[DFT-PBEsol] Fe4Pt2Pd3(100) slab (C2/m), 8.0 Å thin film: surface energy = 2.33 J/m²
[N12] UReB4(010) slab (Cmmm), 9.3 Å thin film (remark: doubtful: it includes the strain energy of another functional's geometry): surface energy = 3.18 J/m²
[hybrid DFT (HSE06)] NiAs-type magnesium telluride(11-20) slab, 12.5 Å thin film: surface energy = 0.33 J/m²
[HISS] IrCo(10-11) slab (P-3m1), 4.4 Å thin film (remark: doubtful: it includes the strain energy of another functional's geometry): surface energy = 2.72 J/m²
[PET-MAD-S 1.6 (machine-learned potential)] Sc3AsS2 (P-3m1), (10-10) surface, 12.9 Å film: surface energy = 1.38 J/m²
[DFT (r2SCAN)] MoCo3 (Pmmn), (001) surface, 8.8 Å film (remark: doubtful): surface energy = 2.84 J/m²
[DFT (r2SCAN)] CuPtSb(110) slab (F-43m), 8.6 Å thin film: surface energy = 0.91 J/m²
[DFT-PBEsol] CoMoAs2(10-10) slab (P6_3/mmc), 8.9 Å thin film: surface energy = 1.81 J/m²
[PET-MAD-S 1.6 (machine-learned potential)] ZrTa5Ru6 (P2/m), (001) surface, 6.8 Å film: surface energy = 2.52 J/m²
[PET-OMAD-S (machine-learned potential)] Ga3AlN2As2(010) slab (Cm), 3.5 Å thin film: surface energy = 0.18 J/m²
[MEAM (force field)] NiPt(001) slab (I4_1/amd), 3.8 Å thin film: surface energy = 2.14 J/m²
[MACE-MPA-0 (machine-learned potential)] Ni2AuCuSn4(10-10) slab (P-3m1), 3.5 Å thin film: surface energy = 0.68 J/m²
[DFT-PBEsol] WInO4(001) slab (P2_1/c), 8.0 Å thin film: surface energy = 0.94 J/m²
[HISS] Na3ScF6 (P21/c), (001) surface, 4.1 Å film (remark: doubtful: it includes the strain energy of another functional's geometry): surface energy = 0.45 J/m²
[PET-MAD-S 1.6 (machine-learned potential)] scandium monoselenide(11-20) slab (P-6m2), 16.3 Å thin film: surface energy = 1.08 J/m²
[hybrid DFT (HSE06)] YMoN3(001) slab (C2/c), 5.8 Å thin film (remark: doubtful: it includes the strain energy of another functional's geometry): surface energy = 1.26 J/m²
[DFT-PBEsol] ZrTiAs(100) slab (I4/mmm), 5.6 Å thin film: surface energy = 2.11 J/m²
[DFT (r2SCAN)] AuInSn(110) slab (F-43m), 9.3 Å thin film: surface energy = 0.53 J/m²
[HSEsol] YWN3(100) slab (Ama2), 3.7 Å thin film (remark: doubtful: it includes the strain energy of another functional's geometry): surface energy = 1.31 J/m²
[PBEsol+SOC] CaMnSb2 (P4/nmm), (100) surface, 6.4 Å film (remark: not the ground state): surface energy = 0.78 J/m²
[hybrid DFT (HSE06)] NbNi4(001) slab (Imma), 12.2 Å thin film (remark: doubtful: it includes the strain energy of another functional's geometry): surface energy = 2.30 J/m²
[DFT (r2SCAN)] ordered Cd0.5Zn0.5Te(110) slab (Pmc2_1), 3.8 Å thin film: surface energy = 0.23 J/m²
[MACE-MPA-0 (machine-learned potential)] HfPtAl (P-62m), (10-10) surface, 6.1 Å film: surface energy = 1.91 J/m²
[DFT (r2SCAN)] BaMn3As3(0001) slab (P6_3/m), 6.1 Å thin film (remark: doubtful): surface energy = 0.69 J/m²
[PET-OMat-S (machine-learned potential)] Ti4Ta4W3(110) slab (C2/m), 4.5 Å thin film: surface energy = 2.28 J/m²
[r2SCAN+rVV10] MgSnFeF6(100) slab (C2), 7.9 Å thin film (remark: doubtful: it includes the strain energy of another functional's geometry): surface energy = 0.52 J/m²
[PET-OMAD-S (machine-learned potential)] RhZn2Ga(010) slab (P2_1/m), 8.3 Å thin film: surface energy = 1.27 J/m²
[hybrid DFT (HSE06)] Ag3Te(100) slab (I4/mmm), 8.5 Å thin film (remark: doubtful: it includes the strain energy of another functional's geometry): surface energy = 0.46 J/m²
[DFT (LDA)] Th2NSbO (I-4m2), (100) surface, 6.0 Å film (remark: doubtful: it includes the strain energy of another functional's geometry): surface energy = 1.53 J/m²
[hybrid DFT (HSE06)] Y5PdTe4 (I4/m), (110) surface, 13.4 Å film (remark: doubtful: it includes the strain energy of another functional's geometry): surface energy = 0.52 J/m²
[DFT (r2SCAN)] Sc4IrNi2(0001) slab (R-3m), 21.5 Å thin film: surface energy = 1.03 J/m²
[DFT (LDA)] ZrAg2In (Fm-3m), (110) surface, 9.5 Å film (remark: doubtful: it includes the strain energy of another functional's geometry): surface energy = 1.53 J/m²